When electrons in Mg2ZnP2 (P3m1) is calculated with r2SCAN+SOC, the maximum PF/τ at 600 K with a Seebeck coefficient of at least 100 μV/K in magnitude is 48 ×10¹⁰ W/(m K² s).
We ran HSE06+SOC on mobile holes (h⁺) in ordered Ba₀.₅Sr₀.₅S (R3̄m) and found that its thermopower S with 1e+18 carriers/cm³ at 600 K is 684 uV/K, its thermopower S with 1e+19 carriers/cm³ at 600 K is 487 uV/K, its thermopower S with 1e+20 carriers/cm³ at 600 K is 296 uV/K and its thermopower S with 1e+21 carriers/cm³ at 600 K is 149 uV/K.
When GdKTe₄ (P4/nbm) (T/K = 600) is calculated with r2SCAN+rVV10, the κ_lat (a axis) is 0.99 W/m·K, the κ_lat (b axis) is 0.99 W/m·K and the phonon thermal conductivity parallel to c is 0.35 W/m·K.
When PtSe (P42/mmc) is calculated with r²SCAN, the NN Pt–Se separation is 2.44 Å.
When FeC6N6H4 (P21/c) is calculated with r2SCAN+rVV10 and r2SCAN, the frequency of the strongest IR mode is 3093 cm-1, the integrated intensity of the strongest infrared absorption band is 10714 km/mol, the total integrated IR intensity is 35695 km/mol and the largest ωLO among the polar modes is 3232 cm-1.
When BaMnPtO6 (P312) (at 300 K) is calculated with r²SCAN, the intragrain lattice thermal conductivity along a for a grain size of 100 nm is 5.8 W/m·K, the intragrain lattice thermal conductivity along b for a grain size of 100 nm is 5.8 W/m·K and the c-axis lattice thermal conductivity of a single 100 nm grain is 2.2 W/m·K.
When B1 FK is calculated with r²SCAN, the constant-volume specific heat capacity at 298 K is 0.810 J/(g K).
When Au₂CaO₈Sr₄ (I4/mmm) is calculated with r²SCAN (remark: without LO-TO splitting), the highest phonon wavenumber at q = 0 (without LO–TO splitting) is 586 cm-1.